Calculated properties

crystal & space group & case & functional & remark & result & measured \\
\hline
PdNi7 & Pmmm & - & MEAM (force field) & - & lowest optical phonon frequency at Γ (imaginary shown as negative) 78.48 cm^-1 & - \\
GeSi$_{5}$N$_{8}$ & I$\bar{4}$ & +0.75% uniaxial strain along [110] & SevenNet-l3i5 (machine-learned potential) & - & average volume per atom 10.1 Å³ per atom & - \\
indium gallium arsenide (InGa$_{2}$As$_{3}$) & Imm2 & - & GFN1-xTB (tight binding) & - & average volume per atom 24.4 Å³ per atom & - \\
Ga$_{3}$PSb$_{2}$ & I$\bar{4}$m2 & - & MACE-MPA-0 (machine-learned potential) & - & elastic stiffness c44 42.88 GPa & - \\
L12 PtAu$_{3}$ & Pm$\bar{3}$m & -1% uniaxial strain along [111] & RPBE & doubtful: the k-mesh, or the interpolation on it, may be too coarse & mean density of states in a window of roughly ±0.2 eV centred on E$_{F}$ 0.457 states/eV per atom; mean Fermi velocity ⟨v$_{F}$⟩ 6.812 10⁵ m/s & - \\
In2Al3P5 & Imm2 & - & GGA-PBEsol & doubtful & static dielectric constant ε$_{0}$ 11.8 & - \\
lanthanum scandium yttrium oxide (LaSc$_{2}$YO$_{6}$) & R32 & - & GGA-PBE & - & heat of formation -3.49 eV atom⁻¹ & - \\
Al$_{3}$B$_{5}$P$_{8}$ & P3m1 & - & r2SCAN+D3(BJ) & - & average volume per atom 16.0 Å³ per atom & - \\
AuAg2Sn & Pmm2 & -1.6% biaxial strain in the (010) plane & SCAN & - & computed band-gap energy 0.00 eV & - \\
Rb4Mg3MnF12 & R-3m & - & r2SCAN meta-GGA & - & computed E$_{CBM}$ − E$_{VBM}$ over the mesh k-points only (may exceed the true E$_{g}$, taken as 0 if below 0.1 eV) 4.17 eV & - \\
cubic aluminum monophosphide & - & - & rSCAN & without LO-TO splitting & maximum zone-center phonon frequency (no LO-TO splitting) 440 cm^-1 & zone-centre TO phonon = 439 cm⁻¹ (sphalerite, 298 K) \\
zirconium nitride (Zr$_{3}$N$_{2}$) & R$\bar{3}$c & -0.5% biaxial strain in the (10-10) plane & r2SCAN meta-GGA & - & cell parameter along the c axis 15.63 Å; crystal density 6.970 g/cm³; mean NN distance 2.256 Å; smallest first-neighbour distance of zirconium 2.254 Å; distance from Zr to its farthest first-shell neighbor 2.305 Å & - \\
manganese cadmium telluride (MnCdTe$_{2}$) & P$\bar{3}$m1 & - & GGA-PBE & - & average volume per atom 26.6 Å³ per atom & - \\
cubic perovskite lanthanum aluminium oxide & - & at 2 GPa & GGA-PBEsol & - & crystal density 6.685 g/cm³; mean NN distance 2.035 Å; minimum Al–neighbor distance d$_{min}$ 1.880 Å & LaAlO3 (rhombohedral perovskite, R-3c) at ambient pressure: density = 6.51 g/cm³ \\
ScInAlGaN$_{4}$ & Imma & +1.6% biaxial strain in the (010) plane, other dimensions held & GGA-PBEsol & - & computed smallest direct gap 1.937 eV & - \\
BaSnS2 & R-3m & - & GW (G0W0@PBE) & - & computed smallest direct gap 2.012 eV & BaSnS2 (monoclinic, P21/c): band gap = 2.4 eV \\